La4PdS7 (space group C2/m, no. 12) | r²SCAN | elastic constant C11: 101 GPa | elastic constant C12: 39.1 GPa | elastic constant C13: 40.7 GPa | elastic constant C22: 136 GPa | elastic constant C23: 67.3 GPa | elastic constant C33: 92.7 GPa
SrMg4Ag (space group Pmma, no. 51) | r²SCAN | elastic constant C44: 27.3 GPa | elastic constant C55: 18.6 GPa | elastic constant C66: 36.6 GPa
La2Cr2Si2N (space group C2/m, no. 12) | r²SCAN | elastic constant C11: 199 GPa | elastic constant C12: 49.7 GPa | elastic constant C13: 41.1 GPa | elastic constant C22: 164 GPa | elastic constant C23: 73.4 GPa | elastic constant C33: 169 GPa
ScTiRh2 (space group P4/mmm, no. 123) | r²SCAN (remark: elastically unstable) | elastic constant C11: 252 GPa | elastic constant C12: 131 GPa | elastic constant C13: 136 GPa | elastic constant C33: 254 GPa | elastic constant C44: 58.1 GPa | elastic constant C66: -18.3 GPa
La2Cr3O12 (space group Fddd, no. 70) | r²SCAN | elastic constant C11: 174 GPa | elastic constant C12: 40.2 GPa | elastic constant C13: 36.4 GPa | elastic constant C22: 74.0 GPa | elastic constant C23: 60.0 GPa | elastic constant C33: 63.7 GPa
La4Au3Al (space group Pmm2) | r²SCAN | elastic constant C11: 74.1 GPa | elastic constant C12: 52.9 GPa | elastic constant C13: 51.9 GPa | elastic constant C22: 89.3 GPa | elastic constant C23: 51.0 GPa | elastic constant C33: 81.4 GPa
C25H32N2O7 (space group P1) | r2SCAN+rVV10 | elastic constant C11: 17.8 GPa | elastic constant C12: 6.9 GPa | elastic constant C13: 6.4 GPa | elastic constant C22: 24.5 GPa | elastic constant C23: 5.1 GPa | elastic constant C33: 22.1 GPa
Ba2AgAu3Ge4 (space group P-4m2, no. 115) | r²SCAN | elastic constant C11: 114 GPa | elastic constant C12: 42.2 GPa | elastic constant C13: 58.5 GPa | elastic constant C33: 107 GPa | elastic constant C44: 39.5 GPa | elastic constant C66: 26.6 GPa
Sr2Sn2As2P (space group C2/m, no. 12) | r2SCAN+rVV10 | elastic constant C11: 77.0 GPa | elastic constant C12: 34.6 GPa | elastic constant C13: 34.4 GPa | elastic constant C22: 91.5 GPa | elastic constant C23: 24.8 GPa | elastic constant C33: 64.5 GPa
In2ThBr6 (space group C2/c, no. 15) | r2SCAN+rVV10 | elastic constant C46: -2.6 GPa
Sc3Ni6Ge2 (space group Im-3m, no. 229) | r²SCAN | elastic constant C11: 207 GPa | elastic constant C12: 104 GPa | elastic constant C44: 96.7 GPa
LaNiRhGaSb (space group P4/nmm) | r²SCAN | elastic constant C11: 192 GPa | elastic constant C12: 64.4 GPa | elastic constant C13: 97.3 GPa | elastic constant C33: 164 GPa | elastic constant C44: 61.4 GPa | elastic constant C66: 44.9 GPa